Simulation summary

HISS run on Sc5Rh6Ga in Immm, neutral Sc vacancy (site 2 of 3), 24-atom cell finished: near-Fermi-level density of states (DOS, window half-width ≈ 0.4 eV) = 0.241 states/eV per atom